Simulation summary

## Ca2Pd5Zn2Sb [P4/mbm]
r2SCAN results
unscreened intraband plasma energy: 3.47 eV
minimum Drude plasma frequency over polarization directions: 2.73 eV
ħω of the lowest plasmon: 9.58 eV
−ε1/ε2 at 633 nm: 0.39
opaque-surface solar absorptance α_sol: 40 %
visible transmittance T_vis at a film thickness of 10 nm: 28 %

## GdMgZn2 [Fm-3m]
r2SCAN results
spectral position of the reflectivity minimum: 390 nm
reflectivity at the dip: 46 %